DFT results

[r2SCAN+U and HSE06] double perovskite MoCoBa2O6: static dielectric constant = 24.2
[r2SCAN and HSE06] triclinic Cu4O10Se3 in P-1: static dielectric constant = 6.4
[r2SCAN and HSE06] orthorhombic Gd5Lu3O12 (gadolinium lutetium oxide) in I2_12_12_1: static dielectric constant = 13.6
[r2SCAN and r2SCAN+rVV10] wurtzite ZnTe in P63mc: static dielectric constant = 10.0 [lab value: ZnTe (cubic, F-43m): static permittivity 9.7 (298 K)]
[r²SCAN] monoclinic GaAl2P3O12 in C2: static dielectric constant = 4.8
[r²SCAN] orthorhombic Ca2Sn (dicalcium stannide) in Pnma: static dielectric constant = 24.3
[r2SCAN and r2SCAN+rVV10] W2SeS3 in P-6m2: static dielectric constant = 11.1
[r2SCAN and r2SCAN+rVV10] monoclinic B2S2O9 in C2: static dielectric constant = 5.0
[r2SCAN+U+rVV10 and HSE06] hexagonal CsVBr3 (cesium vanadium bromide) in P6_3/mmc: static dielectric constant = 6.0
[r²SCAN] Dy2Zn(SO4)2(TeO3)2 in P-1: static dielectric constant = 9.2
[r²SCAN] wurtzite-derived zinc silicon nitride: static dielectric constant = 9.3
[r²SCAN] RuSbAs in Pmn21: static dielectric constant = 34.2
[r2SCAN+U and HSE06] triclinic MgCoO3 (magnesium cobalt oxide) in P-1: static dielectric constant = 11.6
[r²SCAN] double perovskite InBa2SbO6: static dielectric constant = 18.2 [lab value: InBa2SbO6 (tetragonal): static permittivity 15.2 (at 1 MHz)]
[r2SCAN+U and HSE06] cubic CuCr4TiSe8 (copper chromium titanium selenide) in F-43m: static dielectric constant = 16.1
[r2SCAN and r2SCAN+rVV10] monoclinic C4H8BNaO4 in C2/c: static dielectric constant = 3.3